First-principles data

CuNaSe₃U (Cmcm, orthorhombic) by r²SCAN => E_above_hull 0.0 meV atom⁻¹, cohesive energy per atom 4.26 eV/atom, crystallographic density Dx 6.36 g/cm3, formation enthalpy with spin-orbit coupling -1.259 eV/atom
BiO₉Pu₂Rb₃ (C2, monoclinic) by r2SCAN+U => atomic volume 17.0 Å³/atom
F₁₀Mg₃Sr₂ (C2/m, monoclinic) by r²SCAN => b-axis hole mass mh,b 13 mₑ, hole effective mass mh* at 2° from [001] 14 mₑ
GaPd₃Sr₂ (P6₃/mmc, hexagonal) by r²SCAN => plasma energy 3.99 eV, Fermi-surface rms average of vF 5.01 ×10⁵ m/s, ρ0 × λ 17.0 ×10⁻¹⁶ Ω m², minimum plasma energy ħω_p 3.35 eV, Drude plasma energy (maximum over directions) 5.04 eV, product of resistivity and electron mean free path along the most favourable axis 12.3 ×10⁻¹⁶ Ω m²
MnHf(AsO4)2 (I-4m2) by r2SCAN+U => highest spin moment in any atom-centred sphere 4.30 Bohr magnetons
C₁₄H₁₁LiO₄ (P1̄, triclinic) by r2SCAN+rVV10 => B/G ratio 2.83, longitudinal acoustic velocity 3.59 km/s, vt 1.76 km/s, mean acoustic wave velocity 1.98 km/s, Debye temperature θD 277 K, theoretical minimum κL 0.88 W/m·K
Al₃NiSc (P2₁/m, monoclinic) by r²SCAN => bare conduction-electron plasma energy Ep 4.55 eV, minimum Drude plasma frequency over polarization directions 3.18 eV, lowest-energy plasmon 15.68 eV, plasmonic FOM (−Re ε/Im ε) at 633 nm 0.06, solar absorptance at zero transmittance 42 %, visible light transmission (VLT) through a 10 nm film 24 %
Bi₂InTi₅ (I4/mcm, tetragonal) by r²SCAN => imaginary part of the dielectric constant due to interband transitions at 3 eV 15, imaginary part of the dielectric constant due to interband transitions at 5 eV 12
GaPdPt (Pnma, orthorhombic) by r²SCAN => imaginary part of the dielectric constant due to interband transitions at 3 eV 12, imaginary part of the dielectric constant due to interband transitions at 5 eV 6.8
CoPd4Au (Pmmm) by r²SCAN => DOS at the Fermi level 0.67 per eV per atom
ordered Ba₀.₅Sr₀.₅Zn (P4/mmm, tetragonal) by r²SCAN => average atomic basin volume of barium from Bader analysis 31.0 Å^3, average atomic basin volume of strontium from Bader analysis 22.3 Å^3, average atomic basin volume of zinc from Bader analysis 36.4 Å^3
CoCu₄Ge₂S₇ (C2, monoclinic) by r2SCAN shifted to the HSE06 gap => computed absorption onset energy minus bandgap 0.11 eV, optical absorption edge at 10 μm⁻¹ (direct transitions only) 2.06 eV, 589 nm absorption coefficient due to k-conserving transitions 17 per μm, photovoltaic efficiency limit of a 0.5 μm film from direct optical transitions 25.6 %
Mn₃RuSi₄Y₂ (P4̄m2, tetragonal) by r²SCAN => bulk modulus K 116 GPa
HfNb3Mn4 (P4/mmm) by r²SCAN => nearest-neighbour bond length d(Nb–Mn) 2.64 Å, nearest-neighbour bond length d(Hf–Mn) 2.68 Å
MnCrBr6 (C2/m) by r2SCAN+U+rVV10 => net spin moment 0.88 μB/atom
BrTl (Cmcm, orthorhombic) by r2SCAN+rVV10 => C11 31.0 GPa, C12 10.5 GPa, C13 24.5 GPa, C22 40.1 GPa, C23 15.1 GPa, C33 32.7 GPa